[PBEsol+DMFT at 600 K with a fixed double counting, paramagnetic] SmFeC2 (Amm2), double counting: fixed, kelvin: 600 (remark: 4f levels left out; 4f moments left out): DMFT gap in the paramagnetic phase = 0.0 eV, mass enhancement m*/m from DFT+DMFT = 1.7, linear specific-heat coefficient γ (DMFT, per f.u.) = 12.6 mJ/(mol K²), DMFT local moment m_loc on long timescales = 0.7 Bohr magnetons, DMFT instantaneous local magnetic moment = 1.88 Bohr magnetons
[r²SCAN] VFeBe₄ (P3̄m1): modulus of rigidity (G) = 153.3 GPa, Young's modulus of elasticity = 338 GPa